tetragonal PtBaGe3(100) slab [I4mm], slab thickness = 9.1 Å | hybrid DFT (HSE06) | theoretical band gap: 0.00 eV
NbZnGa [P4/nmm], (100) surface, 3.7 Å film | hybrid DFT (HSE06) | theoretical band gap: 0.00 eV
Sr3PdCu, (010) film, about 8 Å thick (on the ordered crystal's own axes) | hybrid DFT (HSE06) | theoretical band gap: 0.00 eV
tetragonal Al2SiS(110) slab [I-42d], slab thickness = 7.8 Å | DFT (r2SCAN) | theoretical band gap: 0.98 eV
BaSrTi2O6 [Fm-3m] | GW (G0W0 from PBE) | theoretical band gap: 3.29 eV; vs measured: Ba0.5Sr0.5TiO3 (alloy, Pm-3m): optical gap 3.05 eV (film, spin-coated at 5500 rpm on Si, annealed at 850 C, Tauc plot from reflectance)
Pt3Sn [P63/mmc], (0001) surface, 6.9 Å film | HSE12s | theoretical band gap: 0.00 eV
tetragonal Bi2Ni2ZrMg [I-42d] | hybrid DFT (HSE06) | theoretical band gap: 0.32 eV
orthorhombic SiSn(100) slab [Pnnm], 12.0 Å layer with hydrogen surface passivation | hybrid DFT (HSE06) | theoretical band gap: 1.73 eV
rhombohedral AlCdSbS(11-20) slab [R3m], slab thickness = 6.4 Å | hybrid DFT (HSE06) | theoretical band gap: 1.74 eV
InAlPSb [P3m1], (11-20) surface, 4.2 Å film | DFT (PBEsol) | theoretical band gap: 1.69 eV
orthorhombic LiCsI2(100) slab [Immm], slab thickness = 11.7 Å | hybrid DFT (HSE06) | theoretical band gap: 4.59 eV
K2IrCl2Br4 [C2/m] | hybrid DFT (HSE06) (remark: doubtful) | theoretical band gap: 0.84 eV
LiInSe2 [R-3m], (11-20) surface, 11.7 Å film | DFT (PBEsol) | theoretical band gap: 1.14 eV; vs measured: bulk LiInSe2 (Pna21): band gap 2.86 eV
tetragonal TaMgN2(101) slab [I41/amd], slab thickness = 7.7 Å | r2SCAN+SOC | theoretical band gap: 0.00 eV
orthorhombic NiPt2Ti3Ge3(100) slab [Imm2], slab thickness = 8.2 Å | hybrid DFT (HSE06) | theoretical band gap: 0.28 eV
LaCuHf2N4 [Cmcm] | HISS | theoretical band gap: 1.46 eV
monoclinic Ti6As2O [C2/m] | hybrid DFT (HSE06) | theoretical band gap: 0.00 eV
Lu2HfIn5 [Cmmm] | HSE12+SOC | theoretical band gap: 0.00 eV
tetragonal Al4NiRh5 [P4/mmm] | DFT (PBEsol) | theoretical band gap: 0.00 eV
orthorhombic AlRbS2 [Ama2] | DFT (r2SCAN) | theoretical band gap: 3.76 eV
cubic AlRhFeHf(110) slab [F-43m], slab thickness = 4.3 Å | PBEsol+SOC | theoretical band gap: 0.00 eV
Al2InZn2, (100)-oriented film, ca. 10 Å thick, in the ordered crystal's own setting, outermost In sites occupied by Mg | HISS | theoretical band gap: 0.00 eV
rhombohedral AlGa3P2Sb2(11-20) slab [R3m], slab thickness = 4.1 Å | DFT (PBEsol) | theoretical band gap: 1.55 eV
tetragonal AlGaAu2Ba(100) slab [I-4m2], slab thickness = 8.9 Å | PBEsol+D3 | theoretical band gap: 0.00 eV
monoclinic GaBiSe3(010) slab [P21/m], slab thickness = 11.7 Å | hybrid DFT (HSE06) (remark: doubtful: the cells may differ in a second way, such as a distortion that only some of them made, so their differences needn't come from the stated change) | theoretical band gap: 1.85 eV
tetragonal Sc4SiPS2(100) slab [I-4m2], slab thickness = 7.9 Å | HISS | theoretical band gap: 0.00 eV
monoclinic Ni2Pt5Fe3 [P2/m] | BEEF-vdW | theoretical band gap: 0.00 eV
orthorhombic europium(III) fluoride(100) slab, slab thickness = 9.9 Å | hybrid DFT (HSE06) | theoretical band gap: 4.47 eV
triclinic BiSb3P4S4 [P1] | rVV10 | theoretical band gap: 0.71 eV
Mn2Fe2Co3 [I4/mmm], (101) surface, 8.2 Å film | DFT (PBEsol) (remark: doubtful) | theoretical band gap: 0.00 eV
Zn2Mg2Ca3, (100)-oriented film, ca. 11 Å thick, in the ordered crystal's own setting, outermost Mg sites occupied by In | hybrid DFT (HSE06) | theoretical band gap: 0.00 eV
monoclinic SnGeS2Se2 [P21/m], 2D sheet, 2-layer | rVV10 | theoretical band gap: 0.28 eV